Computed values

formula	symmetry	system	theory	remark	isotropic hyperfine coupling constant of ¹⁷⁷Hf [MHz]	axial part (A∥ − A_iso)/2 of the ¹⁷⁷Hf hyperfine tensor [MHz]
monoclinic HfO2	P21/c	S on O's site next to Sr on Hf's site, charge -1, spin 1/2, on the O site with 3 Hf at a mean 2.08 Å, about C1 symmetry, nucleus: Hf with 7 O at 2.06 to 2.25 Å and 1 S at 2.73 Å, 2.73 Å from the atom with the most spin	PBEsol on HSE06 geometries	this charge is never the stable one; the isotropic part lacks core polarization	-9.36	0.24